Simulation summary

| compound | symmetry | system | functional | remark | result | observed |
|---|---|---|---|---|---|---|
| tetragonal Pd₅CuAg₄ | P4/mmm, tetragonal | - | SG4 | - | near-Fermi-level density of states (DOS, window half-width ≈ 0.2 eV) 0.547 states/eV per atom | - |
| cubic TiAg | Pm-3m, cubic | - | HSE06 | - | near-Fermi-level density of states (DOS, window half-width ≈ 0.2 eV) 0.546 states/eV per atom; spin polarisation in the vicinity of the Fermi level -0.94 %; highest spin moment of any atom 1.059 Bohr magnetons | - |
| orthorhombic AlMoIrRh | Pmmm, orthorhombic | - | LDA | - | near-Fermi-level density of states (DOS, window half-width ≈ 0.2 eV) 0.999 states/eV per atom; mean magnitude of the group velocity on the Fermi surface 3.283 10⁵ m/s | - |
| TiNb4 | C2/m | +1.6% uniaxial strain along [100], other dimensions held | TASK | - | near-Fermi-level density of states (DOS, window half-width ≈ 0.2 eV) 1.218 states/eV per atom | - |
| orthorhombic Pu | Fddd, orthorhombic | +3.6% biaxial strain in the (010) plane | LDA | - | near-Fermi-level density of states (DOS, window half-width ≈ 0.2 eV) 2.193 states/eV per atom; mean magnitude of the group velocity on the Fermi surface 2.334 10⁵ m/s | - |
| hexagonal CePt₂Zn₃ | P6/mmm, hexagonal | - | LDA | - | near-Fermi-level density of states (DOS, window half-width ≈ 0.2 eV) 1.515 states/eV per atom; spin polarisation in the vicinity of the Fermi level 49.46 %; highest spin moment of any atom 0.429 Bohr magnetons | - |
| tetragonal HfNiC₂ | P4/nmm, tetragonal | - | WC | - | near-Fermi-level density of states (DOS, window half-width ≈ 0.2 eV) 0.275 states/eV per atom | - |
| face-centered cubic Ag | - | - | r2SCAN | - | near-Fermi-level density of states (DOS, window half-width ≈ 0.2 eV) 0.257 states/eV per atom; mean magnitude of the group velocity on the Fermi surface 14.72 10⁵ m/s; isotropic shear modulus μ (Hill approximation) 29.51 GPa; isotropic Young's modulus in the Voigt–Reuss–Hill (VRH) scheme 80.81 GPa; Poisson's ratio νH in the Hill approximation 0.369; longitudinal sound speed in the polycrystalline material 3.708 km s⁻¹ | shear modulus 30.3 GPa (fcc), Young's modulus 80 GPa (fcc), Poisson's ratio 0.38 (298 K), longitudinal speed of sound 3.63 km/s (ultrasonic) |
| rhombohedral Co₂CuAl₄ | R-3m, rhombohedral | - | PBEsol | - | near-Fermi-level density of states (DOS, window half-width ≈ 0.2 eV) 0.349 states/eV per atom | - |
| orthorhombic KCaSn₂O₆ | Cmmm, orthorhombic | - | LDA | - | near-Fermi-level density of states (DOS, window half-width ≈ 0.2 eV) 0.638 states/eV per atom | - |
| hexagonal Fe₄SnC₂Se | P-6m2, hexagonal | - | WC | - | near-Fermi-level density of states (DOS, window half-width ≈ 0.2 eV) 0.800 states/eV per atom; spin polarisation in the vicinity of the Fermi level -37.53 %; highest spin moment of any atom 1.867 Bohr magnetons | - |
| tetragonal Ta₂B | I4/mcm, tetragonal | - | vdW-DF3-opt2 | - | near-Fermi-level density of states (DOS, window half-width ≈ 0.2 eV) 0.465 states/eV per atom | - |
| orthorhombic Y₄As₃Bi | Cmmm, orthorhombic | on the lattice of Y4Sb3Bi | PBEsol | - | near-Fermi-level density of states (DOS, window half-width ≈ 0.2 eV) 0.125 states/eV per atom | - |
| cubic VMnFeMg | F-43m, cubic | - | WC | doubtful | near-Fermi-level density of states (DOS, window half-width ≈ 0.2 eV) 0.884 states/eV per atom; mean magnitude of the group velocity on the Fermi surface 2.017 10⁵ m/s; spin polarisation in the vicinity of the Fermi level -81.18 %; highest spin moment of any atom 1.835 Bohr magnetons | - |
| BaIr2B2 | I4/mmm | - | LDA | - | near-Fermi-level density of states (DOS, window half-width ≈ 0.2 eV) 0.241 states/eV per atom | - |
| monoclinic InAlPSb | P2₁/m, monoclinic | +1% biaxial strain in the (001) plane | SG4 | - | near-Fermi-level density of states (DOS, window half-width ≈ 0.2 eV) 0.333 states/eV per atom | - |